Relaxed structures from a DFT study of Mg on Al's site at the Al core of the 30° Shockley partial in AlP (F-43m)

They can include metastable forms and reference structures, such as a clean host or a free molecule. Learned potentials proposed many of the starting structures, and made any amorphous part.

The defect in the dipole's cell (Al287MgP288, net moment 1 μB), relaxed in r2SCAN:
576
Lattice="20.7067 -18.9869 0.9243 19.6401 18.9869 -0.847 0 0 15.4947" pbc="T T T"
P 12.067 9.083 -0.37
Al 14.321 9.871 -0.251
Al 27.741 9.872 -0.303
P 16.601 5.919 -0.201
P 23.321 5.913 -0.169
Al 18.841 6.705 -0.169
Al 25.548 6.702 -0.223
P 18.815 9.073 -0.183
P 25.519 9.07 -0.227
Al 21.051 9.86 -0.177
P 14.344 12.24 -0.23
Al 16.589 13.033 -0.152
Al 23.284 13.017 -0.172
Al 23.388 3.544 -0.115
P 21.055 12.23 -0.143
P 16.659 15.405 -0.065
P 23.312 15.389 -0.099
Al 14.694 0.403 0.037
Al 21.282 0.384 0.028
Al 18.905 16.201 -0.044
P 12.532 -0.445 0.126
Al 25.943 -2.771 0.21
P 30.426 -3.515 0.299
Al 12.556 -2.819 0.272
Al 10.359 -6.078 0.45
Al 30.508 -5.871 0.433
P 10.397 -3.753 0.454
P 8.101 -6.76 0.572
Al 5.884 -2.794 0.683
Mg 32.791 -2.754 0.776
P 5.934 -0.411 0.817
Al 3.775 0.427 0.922
P 39.81 -0.408 1.027
Al 37.587 0.389 1.088
P 33.072 -0.287 1.216
P 4.089 2.783 1.16
Al 6.364 3.553 1.224
P 6.421 5.924 1.323
Al 33.346 3.629 1.417
P 33.357 5.99 1.457
Al 8.683 6.689 1.496
Al 10.945 9.913 1.542
P 9.254 -0.592 1.613
P 11.03 2.715 1.606
P 31.094 2.973 1.609
P 13.216 5.918 1.644
Al 28.88 6.766 1.601
P 28.869 9.123 1.619
Al 13.27 3.548 1.719
P 26.672 5.931 1.709
Al 15.465 6.705 1.722
P 15.45 9.074 1.698
Al 24.402 9.857 1.718
P 24.398 12.226 1.748
P 17.797 2.757 1.823
P 24.508 2.755 1.828
Al 20.032 3.546 1.835
Al 26.722 3.56 1.76
P 19.966 5.914 1.775
Al 22.199 6.701 1.766
P 22.171 9.071 1.756
Al 17.692 9.866 1.752
P 17.709 12.237 1.785
Al 19.947 13.028 1.804
P 29.065 -0.401 1.919
Al 24.648 0.386 1.937
P 20.007 15.401 1.886
Al 22.24 16.204 1.864
P 15.721 -0.399 2.027
P 22.425 -0.408 1.968
Al 11.359 0.386 1.981
Al 17.944 0.393 1.98
Al 31.126 0.684 1.984
P 18.095 -16.217 2.128
Al 20.327 -15.418 2.089
P 20.325 -3.56 2.101
Al 15.851 -2.768 2.132
Al 22.559 -2.776 2.104
P 20.394 -13.044 2.167
Al 22.634 -12.256 2.174
Al 15.947 -12.228 2.225
P 22.655 -9.882 2.2
Al 18.177 -9.082 2.204
Al 24.9 -9.096 2.241
P 18.152 -6.713 2.187
P 24.89 -6.722 2.213
Al 20.387 -5.93 2.169
P 13.634 -3.571 2.231
P 27.078 -3.552 2.196
Al 29.333 -2.767 2.203
P 15.944 -9.862 2.25
Al 13.676 -5.942 2.269
Al 27.138 -5.929 2.273
Al 9.226 -2.897 2.304
P 29.412 -9.91 2.376
Al 11.469 -9.105 2.379
P 11.455 -6.744 2.411
P 31.673 -6.686 2.404
Al 6.981 -5.979 2.519
Al 33.945 -5.924 2.635
P 7.001 -3.614 2.57
Al 7.244 0.397 2.625
P 34.052 -3.586 2.779
Al 36.266 -2.802 2.831
P 2.751 -0.406 2.87
Al 0.537 0.401 2.925
P 36.476 -0.417 3.014
Al 34.284 0.43 3.094
P 7.545 2.718 3.145
P 34.419 2.805 3.335
Al 32.244 6.756 3.413
Al 9.826 3.464 3.479
P 9.82 5.856 3.461
P 29.991 6.051 3.541
P 12.067 9.08 3.503
Al 29.994 3.713 3.557
Al 12.065 6.695 3.559
Al 25.55 6.715 3.65
P 25.525 9.083 3.646
Al 14.323 9.859 3.63
Al 27.749 9.887 3.568
P 14.406 2.753 3.694
P 27.833 2.775 3.699
Al 16.657 3.542 3.742
P 16.596 5.91 3.673
P 23.325 5.918 3.702
Al 18.838 6.701 3.706
P 18.818 9.071 3.69
Al 21.055 9.862 3.697
P 14.347 12.226 3.654
P 21.069 12.236 3.729
Al 16.591 13.026 3.728
Al 23.302 13.029 3.701
Al 27.94 0.396 3.84
P 21.162 2.755 3.78
Al 23.385 3.549 3.757
P 16.678 15.398 3.835
P 23.362 15.407 3.772
Al 18.911 16.199 3.844
P 19.087 -0.406 3.909
P 25.735 -0.409 3.908
Al 14.538 0.394 3.931
Al 21.303 0.388 3.892
P 21.435 -16.211 4.021
Al 23.681 -15.414 4.029
Al 19.202 -2.773 4.03
P 12.278 -0.408 4.047
Al 17.003 -15.403 4.083
P 17.049 -13.03 4.15
P 23.753 -13.042 4.114
Al 19.282 -12.245 4.111
P 19.293 -9.873 4.139
Al 21.531 -9.089 4.134
P 21.512 -6.718 4.115
Al 17.033 -5.932 4.126
Al 23.754 -5.936 4.136
P 16.978 -3.564 4.064
P 23.689 -3.565 4.065
Al 25.928 -2.775 4.098
Al 26.003 -12.255 4.175
P 26.036 -9.878 4.19
Al 14.829 -9.088 4.199
P 14.806 -6.723 4.19
P 28.3 -6.699 4.234
P 30.581 -3.468 4.213
Al 12.492 -2.774 4.151
P 12.602 -9.877 4.286
Al 28.289 -9.087 4.288
Al 10.306 -5.916 4.331
Al 30.553 -5.869 4.313
P 10.258 -3.509 4.342
P 8.095 -6.734 4.445
Al 5.96 -2.791 4.551
Al 32.891 -2.782 4.637
P 6.229 -0.415 4.643
Al 3.961 0.395 4.769
P 39.755 -0.408 4.914
P 33.154 -0.412 5.016
Al 37.541 0.398 4.977
Al 31.093 0.654 4.951
P 4.122 2.765 5.025
Al 6.384 3.543 5.08
P 6.431 5.919 5.185
Al 33.353 3.643 5.287
P 33.356 5.998 5.339
Al 8.687 6.69 5.362
Al 10.947 9.902 5.417
P 10.985 2.684 5.506
P 31.124 2.927 5.452
P 13.204 5.898 5.521
Al 28.872 6.779 5.493
P 28.865 9.133 5.496
Al 13.246 3.523 5.603
Al 26.707 3.567 5.627
P 19.968 5.912 5.648
P 26.665 5.937 5.583
Al 15.458 6.69 5.598
Al 22.201 6.699 5.64
P 15.451 9.06 5.573
P 22.171 9.068 5.629
Al 17.694 9.856 5.626
Al 24.401 9.852 5.593
P 24.394 12.22 5.627
P 17.803 2.756 5.693
P 24.495 2.759 5.701
Al 20.036 3.544 5.708
P 17.716 12.228 5.657
Al 19.954 13.024 5.674
Al 22.253 16.208 5.727
P 15.738 -0.406 5.837
P 29.146 -0.372 5.769
Al 17.955 0.392 5.821
Al 24.614 0.39 5.827
P 20.024 15.398 5.758
P 22.401 -0.41 5.851
P 18.087 -16.213 6.008
Al 20.322 -15.414 5.968
P 20.391 -13.04 6.041
Al 22.631 -12.246 6.049
Al 20.384 -5.931 6.047
P 20.319 -3.562 5.983
Al 15.85 -2.773 5.987
Al 22.552 -2.777 5.984
Al 15.948 -12.228 6.102
P 15.943 -9.862 6.131
P 22.658 -9.874 6.074
Al 18.176 -9.083 6.082
Al 24.905 -9.089 6.116
P 18.149 -6.713 6.067
P 24.901 -6.713 6.086
Al 13.679 -5.948 6.126
Al 27.15 -5.919 6.15
P 13.634 -3.579 6.062
P 27.118 -3.54 6.058
Al 29.374 -2.732 6.09
Al 11.237 0.376 6.066
P 29.413 -9.909 6.246
Al 11.468 -9.109 6.222
P 11.456 -6.75 6.215
P 31.67 -6.695 6.289
Al 6.978 -5.989 6.406
Al 9.198 -2.891 6.406
Al 33.932 -5.932 6.498
P 6.979 -3.629 6.483
P 33.973 -3.552 6.615
Al 36.245 -2.78 6.687
P 2.776 -0.399 6.675
Al 7.119 0.419 6.715
Al 0.556 0.402 6.755
P 36.403 -0.401 6.901
Al 34.181 0.424 7.022
P 7.506 2.754 7.041
P 9.207 -0.583 7.085
P 34.391 2.793 7.207
P 9.813 5.871 7.336
Al 32.232 6.765 7.293
Al 9.802 3.483 7.366
Al 29.995 3.641 7.413
P 29.997 6.002 7.4
Al 12.063 6.697 7.433
P 12.068 9.082 7.378
Al 27.74 9.873 7.448
P 16.605 5.913 7.545
Al 25.546 6.704 7.53
P 25.518 9.072 7.523
Al 14.323 9.864 7.494
P 14.348 12.24 7.513
P 14.431 2.755 7.564
P 27.816 2.783 7.559
Al 16.67 3.55 7.612
Al 23.384 3.545 7.639
P 23.319 5.914 7.58
Al 18.844 6.701 7.58
P 18.82 9.069 7.565
Al 21.055 9.857 7.571
P 21.061 12.227 7.604
Al 16.598 13.027 7.593
Al 23.289 13.016 7.576
Al 27.969 0.421 7.673
P 21.158 2.752 7.659
P 16.665 15.401 7.683
P 23.32 15.387 7.65
Al 18.913 16.204 7.704
P 19.051 -0.403 7.791
P 25.758 -0.401 7.755
Al 14.695 0.402 7.785
Al 21.278 0.385 7.775
P 21.443 -16.211 7.888
Al 23.69 -15.415 7.89
P 16.956 -3.558 7.939
P 23.704 -3.562 7.932
Al 19.184 -2.77 7.904
P 12.533 -0.445 7.874
Al 16.984 -15.416 7.96
P 17.042 -13.04 8.025
P 23.756 -13.043 7.978
Al 19.276 -12.251 7.987
Al 26.009 -12.266 8.042
P 19.293 -9.878 8.013
Al 21.531 -9.091 8.009
P 21.516 -6.719 7.987
Al 17.021 -5.928 8.002
Al 23.758 -5.933 8.009
Al 12.556 -2.819 8.02
Al 25.947 -2.767 7.962
P 26.037 -9.886 8.062
Al 14.816 -9.084 8.075
P 14.789 -6.714 8.067
P 28.296 -6.706 8.111
P 30.56 -3.476 8.101
P 12.58 -9.855 8.162
Al 28.288 -9.093 8.162
Al 10.359 -6.078 8.198
Al 30.546 -5.873 8.197
P 10.397 -3.753 8.201
P 8.101 -6.759 8.322
Al 5.889 -2.794 8.432
Al 32.834 -2.727 8.535
P 5.935 -0.411 8.564
Al 3.777 0.428 8.671
P 39.797 -0.405 8.768
Al 37.571 0.392 8.831
P 32.996 -0.365 8.92
P 4.091 2.783 8.908
Al 6.365 3.553 8.971
P 6.421 5.924 9.071
Al 33.313 3.618 9.171
P 33.35 5.98 9.207
Al 8.683 6.688 9.244
P 31.086 2.918 9.327
Al 10.945 9.899 9.295
P 9.255 -0.593 9.361
P 11.03 2.714 9.353
P 13.216 5.915 9.391
Al 28.882 6.759 9.355
P 15.455 9.065 9.437
P 28.869 9.118 9.367
Al 13.27 3.546 9.466
Al 26.728 3.554 9.52
P 19.967 5.912 9.525
P 26.672 5.927 9.459
Al 15.467 6.698 9.466
Al 22.2 6.7 9.518
P 22.172 9.069 9.506
Al 17.696 9.861 9.497
Al 24.402 9.856 9.469
P 17.714 12.233 9.53
P 24.399 12.225 9.498
Al 19.952 13.026 9.549
P 29.003 -0.424 9.612
P 17.798 2.756 9.573
P 24.509 2.756 9.578
Al 20.033 3.544 9.586
P 20.015 15.399 9.629
Al 22.245 16.204 9.61
P 22.419 -0.409 9.715
Al 11.36 0.386 9.728
Al 17.945 0.392 9.73
Al 24.641 0.386 9.69
Al 20.324 -15.419 9.837
P 20.319 -3.563 9.845
Al 22.552 -2.777 9.846
P 15.722 -0.4 9.776
P 18.089 -16.218 9.876
P 20.391 -13.046 9.914
Al 22.632 -12.257 9.921
P 22.655 -9.884 9.947
P 18.149 -6.717 9.934
Al 20.383 -5.932 9.915
P 27.09 -3.562 9.932
Al 15.85 -2.768 9.88
Al 31.062 0.64 9.926
Al 15.939 -12.236 9.975
P 15.941 -9.868 9.998
Al 18.173 -9.086 9.952
Al 24.9 -9.098 9.988
P 24.89 -6.725 9.959
Al 13.675 -5.943 10.018
Al 27.137 -5.933 10.026
P 13.633 -3.571 9.979
Al 29.337 -2.747 9.975
P 29.41 -9.911 10.124
Al 11.467 -9.105 10.129
Al 9.227 -2.897 10.053
P 11.454 -6.744 10.159
P 31.67 -6.699 10.165
Al 6.982 -5.979 10.269
P 7.003 -3.614 10.32
Al 33.934 -5.941 10.366
P 33.983 -3.567 10.438
Al 7.244 0.396 10.373
Al 36.253 -2.79 10.553
P 2.745 -0.406 10.614
Al 0.53 0.401 10.669
P 36.46 -0.417 10.751
Al 34.24 0.359 10.856
P 7.545 2.717 10.892
P 34.39 2.756 11.068
Al 9.826 3.462 11.226
P 9.819 5.854 11.207
Al 32.237 6.751 11.162
Al 30.031 3.674 11.304
P 29.994 6.026 11.284
Al 12.064 6.691 11.307
P 12.067 9.074 11.252
Al 27.751 9.884 11.317
P 14.406 2.752 11.442
P 27.853 2.755 11.443
P 16.595 5.91 11.421
Al 25.554 6.711 11.4
P 18.817 9.072 11.438
P 25.526 9.08 11.395
Al 14.323 9.851 11.361
Al 21.054 9.863 11.445
P 14.35 12.215 11.374
Al 23.3 13.03 11.449
P 21.165 2.753 11.531
Al 16.656 3.542 11.491
Al 23.391 3.545 11.509
P 23.327 5.915 11.452
Al 18.837 6.701 11.454
P 21.068 12.236 11.477
Al 16.589 13.026 11.467
P 23.361 15.407 11.52
Al 21.309 0.386 11.646
Al 27.96 0.367 11.585
P 16.667 15.398 11.554
Al 18.903 16.198 11.575
P 19.09 -0.406 11.66
P 25.737 -0.411 11.652
Al 14.539 0.393 11.679
P 21.433 -16.212 11.767
Al 16.974 -15.426 11.828
Al 23.679 -15.415 11.776
P 16.978 -3.564 11.811
P 23.678 -3.571 11.801
Al 19.203 -2.773 11.778
Al 25.913 -2.776 11.828
P 12.279 -0.409 11.794
P 17.038 -13.047 11.896
P 23.751 -13.044 11.86
Al 19.272 -12.255 11.858
Al 26.002 -12.258 11.923
P 19.287 -9.881 11.885
P 26.034 -9.881 11.937
Al 14.827 -9.091 11.946
Al 21.525 -9.095 11.88
P 14.806 -6.724 11.937
P 21.506 -6.723 11.86
Al 17.033 -5.933 11.874
Al 23.748 -5.941 11.881
Al 12.492 -2.774 11.9
P 12.601 -9.88 12.033
Al 28.287 -9.09 12.039
P 28.297 -6.703 11.984
P 30.569 -3.463 11.967
Al 10.306 -5.917 12.08
Al 30.548 -5.863 12.073
P 10.259 -3.51 12.091
P 8.095 -6.737 12.194
Al 5.959 -2.791 12.3
Al 32.886 -2.778 12.397
P 6.226 -0.415 12.39
Al 3.957 0.394 12.514
Al 31.128 0.627 12.528
P 39.748 -0.41 12.656
Al 37.53 0.39 12.729
P 33.194 -0.438 12.828
P 4.12 2.763 12.772
Al 6.382 3.54 12.827
P 6.428 5.915 12.932
Al 33.339 3.629 13.027
P 33.358 5.989 13.08
Al 8.685 6.685 13.11
P 31.133 2.891 13.217
Al 28.88 6.767 13.233
P 28.868 9.124 13.242
Al 10.942 9.903 13.164
P 10.985 2.684 13.254
P 13.203 5.898 13.27
P 26.672 5.927 13.33
Al 15.456 6.696 13.344
P 15.446 9.066 13.317
Al 24.4 9.852 13.34
P 17.803 2.757 13.441
Al 13.246 3.523 13.351
Al 26.727 3.553 13.367
P 19.968 5.913 13.396
Al 22.201 6.699 13.387
P 22.17 9.068 13.378
Al 17.689 9.861 13.371
P 17.71 12.233 13.403
P 24.392 12.22 13.375
Al 19.948 13.027 13.42
P 29.178 -0.37 13.515
P 24.509 2.754 13.451
Al 20.037 3.545 13.456
P 20.012 15.4 13.497
Al 22.244 16.208 13.471
P 15.739 -0.406 13.585
P 22.415 -0.41 13.605
Al 17.956 0.392 13.57
Al 24.635 0.384 13.58
P 18.08 -16.219 13.749
Al 20.315 -15.418 13.711
P 20.321 -3.563 13.729
Al 15.852 -2.773 13.735
Al 22.555 -2.778 13.728
P 20.387 -13.045 13.787
Al 22.626 -12.251 13.795
Al 15.946 -12.232 13.847
P 22.652 -9.879 13.82
Al 18.175 -9.084 13.828
P 18.149 -6.714 13.814
P 24.889 -6.722 13.831
Al 20.384 -5.932 13.793
P 13.636 -3.58 13.81
P 27.071 -3.55 13.78
Al 29.314 -2.734 13.828
Al 11.236 0.376 13.813
P 15.943 -9.864 13.877
Al 24.898 -9.095 13.863
Al 13.679 -5.948 13.873
Al 27.136 -5.925 13.895
P 29.409 -9.916 13.995
Al 11.468 -9.111 13.968
P 11.457 -6.751 13.963
P 31.668 -6.702 14.036
Al 6.977 -5.99 14.154
Al 33.943 -5.948 14.224
P 6.978 -3.629 14.232
Al 9.197 -2.892 14.154
P 34.017 -3.62 14.269
Al 36.229 -2.8 14.417
P 2.773 -0.399 14.42
Al 0.552 0.399 14.5
Al 7.118 0.419 14.462
P 36.427 -0.416 14.663
P 9.206 -0.583 14.832
Al 34.22 0.437 14.785
P 7.505 2.753 14.788
P 34.409 2.81 14.943
Al 32.238 6.764 15.033
Al 9.802 3.483 15.114
Al 30.01 3.642 15.144
P 9.812 5.87 15.084
P 30.003 6.002 15.15
Al 12.061 6.7 15.181
P 14.43 2.756 15.312
P 27.831 2.781 15.313
Al 28.016 0.418 15.414
P 21.16 2.752 15.405
Al 16.668 3.555 15.359
P 19.054 -0.402 15.538
P 25.794 -0.401 15.516
P 21.439 -16.214 15.632
Al 23.686 -15.419 15.636
Al 16.994 -15.407 15.705
P 23.751 -13.049 15.725
Al 19.28 -12.247 15.734
P 21.515 -6.718 15.735
Al 17.023 -5.927 15.749
P 16.96 -3.557 15.687
P 23.7 -3.561 15.681
Al 19.189 -2.77 15.652
P 17.048 -13.033 15.772
Al 26.003 -12.273 15.79
P 19.295 -9.875 15.76
P 26.026 -9.898 15.808
Al 14.818 -9.083 15.82
Al 21.532 -9.089 15.756
P 14.791 -6.713 15.814
Al 23.757 -5.933 15.756
P 12.583 -9.856 15.907
Al 28.275 -9.108 15.909
P 28.273 -6.732 15.854
